Simulation summary

crystal; symmetry; theory; remark; result; experiment
rock-salt InTe(100) on cubic BeS(100); -; r²SCAN+rVV10; -; "shortest nearest-neighbour distance across the interface 2.41 Å; interface dipole potential step ΔV -0.386 eV"; -
strontium manganite; Pm-3m, cubic; r2SCAN meta-GGA; -; "largest atomic magnetic moment 2.39 Bohr magnetons; saturation magnetization 0.00 T; energy of the lowest non-ferromagnetic order relative to the ferromagnetic state -107 meV per magnetic atom"; ordered moment 2.6 μB (cubic, for Mn, 77 K)
cubic VN(100) on 1T-PtTe2(0001); -; r²SCAN+rVV10; -; "interface separation energy 0.715 J m⁻²; shortest nearest-neighbour distance across the interface 2.87 Å; work function of VN minus that of PtTe2 -0.800 eV"; -
orthorhombic PdSe2(001) on cubic SrF2(110); -; r²SCAN+rVV10; -; "interface separation energy 0.317 J m⁻²; shortest nearest-neighbour distance across the interface 2.86 Å; interface dipole potential step ΔV 0.506 eV"; -
tetragonal AlInP2(100) [zincblende (110)] on orthorhombic BaZnF4(010); -; r²SCAN+rVV10; -; "interface separation energy 0.802 J m⁻²; shortest nearest-neighbour distance across the interface 1.73 Å; interface dipole potential step ΔV 1.13 eV"; -
SiGe (Ge fraction 0.71875)/Ge (substrate: Si(001)); -; HSE06 + spin-orbit coupling; -; "CBM of Ge relative to Si0.28125Ge0.71875 0.133 eV; VBM of Si0.28125Ge0.71875 relative to Ge -0.309 eV; calculated Eg(Si0.28125Ge0.71875) 0.630 eV; calculated Eg(Ge) 0.455 eV"; -
BN/BiOI heterobilayer; -; r²SCAN+rVV10 with HSE06 band edges; this method failed a lab check: barrier for holes; VBM of BiOI relative to BN -0.0833 eV; -
kagome CoSn(0001) on top of rhombohedral LaAlO3(0001); -; r²SCAN+rVV10 with HSE06 band edges; this method failed a lab check: a barrier's change between two metals on one substrate; "n-type Schottky barrier 1.13 eV; p-type Schottky barrier 4.11 eV"; -
trigonal Sb2Te(0001) on cubic Mo3Si(111); -; r²SCAN+rVV10; -; "interface separation energy 2.76 J m⁻²; shortest nearest-neighbour distance across the interface 2.71 Å; work function of Sb2Te minus that of Mo3Si 0.750 eV"; -
Pm-3m HoMg(100) on Fm-3m NaCl(100); -; r²SCAN+rVV10; -; "shortest nearest-neighbour distance across the interface 2.85 Å; interface dipole potential step ΔV 1.45 eV"; -
tetragonal SnO(001)/cubic SrSe(100) heterojunction; -; r²SCAN+rVV10 with HSE06 band edges; -; "VBM of SnO relative to SrSe 0.835 eV; CBM of SnO relative to SrSe -1.86 eV"; -
Li/GaSb(001) Schottky junction; -; r2SCAN meta-GGA; -; interface energy per unit area -2.93 J m⁻²; -